FE HfO₂(111) (Pca2_1) between (111)-oriented silver plates with no voltage across them, film of 6 cation planes, cubic close-packed Ag strained in-plane to the film, abrupt interfaces and a single domain, polarization relative to the centrosymmetric cubic fluorite structure, plane 1 at the interface P points away from | r²SCAN+rVV10 (remark: not checked against measurements; the electrode is strained by up to 7.0%; an electrode reconstructed) | average cation Bader charge in cation layer 1: 2.61 e | average cation Bader charge in cation layer 2: 2.66 e | average cation Bader charge in cation layer 3: 2.66 e | average cation Bader charge in cation layer 4: 2.66 e | average cation Bader charge in cation layer 5: 2.66 e | average cation Bader charge in cation layer 6: 2.58 e
(0001)-oriented wurtzite AlN between short-circuited (110)-oriented WSi₂ electrodes, 8 cation planes thick, tetragonal WSi2 strained to fit the film, abrupt single-domain model, polarized from bottom to top, with one N moved from the film's outermost layer into the electrode at the bottom interface, one per 75 Å², neutral cell, planes counted from the interface that the polarization points away from | r²SCAN+rVV10 (remark: not checked against measurements; an electrode reconstructed) | average cation Bader charge in cation layer 1: 2.25 e | average cation Bader charge in cation layer 2: 2.40 e | average cation Bader charge in cation layer 3: 2.40 e | average cation Bader charge in cation layer 4: 2.40 e | average cation Bader charge in cation layer 5: 2.40 e | average cation Bader charge in cation layer 6: 2.40 e
short-circuited oxide capacitor of tetragonal BaTiO₃ (001) (P4mm) on SrRuO₃(001) and under SrMoO₃(001), both electrodes with SrO termination, 17 cation planes thick, ending in TiO2, cubic perovskite SrRuO3 and cubic perovskite SrMoO3 strained to fit the film, abrupt single-domain model, polarized away from the top interface, planes counted from the interface that the polarization points away from | r²SCAN+rVV10 (remark: not checked against measurements) | average cation Bader charge in cation layer 1: 2.29 e | average cation Bader charge in cation layer 2: 1.56 e | average cation Bader charge in cation layer 3: 2.29 e | average cation Bader charge in cation layer 4: 1.56 e | average cation Bader charge in cation layer 5: 2.29 e | average cation Bader charge in cation layer 6: 1.56 e
ferroelectric Pca2_1 Hf₀.₅Zr₀.₅O₂(001) film sandwiched between N-terminated TiN(111) electrodes under short-circuit conditions, 8 cation planes thick, ordered alloy, rock-salt TiN strained to fit the film, abrupt single-domain model, polarization counted from cubic fluorite, with 1/2 O removed for each outermost cation at its top interface, polarized toward the top interface, planes counted from the interface that the polarization points away from | r²SCAN+rVV10 (remark: not checked against measurements; an electrode reconstructed) | average cation Bader charge in cation layer 1: 2.62 e | average cation Bader charge in cation layer 2: 2.67 e | average cation Bader charge in cation layer 3: 2.67 e | average cation Bader charge in cation layer 4: 2.67 e | average cation Bader charge in cation layer 5: 2.67 e | average cation Bader charge in cation layer 6: 2.67 e
a shorted capacitor of wurtzite Al0.67Sc0.33N (0001) between Mo(110) electrodes, 8 cation planes thick, ordered alloy with zigzag chains of the rarer cation, bcc Mo strained to fit the film, abrupt single-domain model, with Pt in place of the metal of the electrode's first plane at its top interface, polarized away from the top interface, planes counted from the interface that the polarization points away from | r²SCAN+rVV10 (remark: not checked against measurements; an electrode reconstructed) | average cation Bader charge in cation layer 1: 2.22 e | average cation Bader charge in cation layer 2: 2.23 e | average cation Bader charge in cation layer 3: 2.23 e | average cation Bader charge in cation layer 4: 2.23 e | average cation Bader charge in cation layer 5: 2.23 e | average cation Bader charge in cation layer 6: 2.23 e
wurtzite AlN(0001) film sandwiched between Ti-terminated TiN(111) electrodes under short-circuit conditions, 8 cation planes thick, rock-salt TiN strained to fit the film, abrupt single-domain model, with 1 N added for each outermost cation at its top interface, polarized away from the top interface, planes counted from the interface that the polarization points away from | r²SCAN+rVV10 (remark: not checked against measurements; an electrode reconstructed) | average cation Bader charge in cation layer 1: 2.39 e | average cation Bader charge in cation layer 2: 2.40 e | average cation Bader charge in cation layer 3: 2.40 e | average cation Bader charge in cation layer 4: 2.40 e | average cation Bader charge in cation layer 5: 2.40 e | average cation Bader charge in cation layer 6: 2.40 e
a shorted capacitor of polar (Pca21) ZrO2 (111) between Co(0001) electrodes, 6 cation planes thick, hcp Co strained to fit the film, abrupt single-domain model, polarization counted from cubic fluorite, planes counted from the interface that the polarization points away from | r²SCAN+rVV10 (remark: not checked against measurements; an electrode reconstructed) | average cation Bader charge in cation layer 1: 2.58 e | average cation Bader charge in cation layer 2: 2.68 e | average cation Bader charge in cation layer 3: 2.68 e | average cation Bader charge in cation layer 4: 2.68 e | average cation Bader charge in cation layer 5: 2.68 e | average cation Bader charge in cation layer 6: 2.51 e
polar Pca2_1 Hf₀.₅Zr₀.₅O₂(001) slab between the (110) faces of two molybdenum electrodes shorted together, 8 cation planes thick, ordered alloy, bcc Mo strained to fit the film, abrupt single-domain model, polarization counted from cubic fluorite, polarized from bottom to top, with one added H atom in the bottom electrode, one per 79 Å², neutral cell, planes counted from the interface that the polarization points away from | r²SCAN+rVV10 (remark: not checked against measurements) | average cation Bader charge in cation layer 1: 2.45 e | average cation Bader charge in cation layer 2: 2.67 e | average cation Bader charge in cation layer 3: 2.67 e | average cation Bader charge in cation layer 4: 2.67 e | average cation Bader charge in cation layer 5: 2.67 e | average cation Bader charge in cation layer 6: 2.67 e
wurtzite Al₀.₆₇Sc₀.₃₃N(0001) film sandwiched between Ti-terminated TiN(111) electrodes under short-circuit conditions, 8 cation planes thick, ordered alloy with zigzag chains of the rarer cation, rock-salt TiN strained to fit the film, abrupt single-domain model, with 1 N removed and 1 O added for each outermost cation at its top interface, polarized toward the top interface, planes counted from the interface that the polarization points away from | r²SCAN+rVV10 (remark: not checked against measurements; the electrode is strained by up to 5.6%) | average cation Bader charge in cation layer 1: 2.14 e | average cation Bader charge in cation layer 2: 2.23 e | average cation Bader charge in cation layer 3: 2.23 e | average cation Bader charge in cation layer 4: 2.23 e | average cation Bader charge in cation layer 5: 2.23 e | average cation Bader charge in cation layer 6: 2.23 e